First-principles data

DFT (r2SCAN) run on reduced-density amorphous InGaZnO₄ (ρ = 4.75 g cm⁻³), O atom (bonded to 1 In and 2 Ga; 2.24 Å from the defect) at an O vacancy holding one H (charge -1; as H on metal; the missing O was bonded to 1 In and 2 Ga; nearest metals Ga at 1.6 Å, Ga at 1.8 Å, In at 2.3 Å, Zn at 3.2 Å and Zn at 3.2 Å) (remark: not checked against measurements; a learned potential made the glass; metals trap two of the electrons, and in HSE06 such forms are almost never as stable as charge +1; without the cell's charged background, about 0.2 eV higher per unit of positive charge; with the core hole its sign may differ) finished: ΔE_B(O 1s, initial state) with respect to the pristine-film O average = -0.04 eV, initial-state O 1s core-level binding energy shift relative to the same atom in the defect-free structure = -0.04 eV